First-principles data

Formula	Space group	Functional	Density ρ [g cm⁻³]	E_hull (compound itself excluded from the hull) [meV per atom]	Energy of cohesion [eV per atom]
zinc antimonite	Pbcm, #57	r²SCAN+rVV10	5.65	49	4.11